DFT results

[HSE06@PBE] InGaAl2O6 (Cm): calculated maximum gap around the Fermi energy = 4.495 eV, calculated gap between the highest occupied and lowest unoccupied levels = 4.495 eV
[DFT (PBE)] Si5Ge3Sn2 (R3m): elastic tensor component C33 = 134.8 GPa, elastic tensor component C44 = 40.02 GPa, isotropic Poisson ratio (VRH) = 0.236, empirically estimated Vickers hardness = 5.945 GPa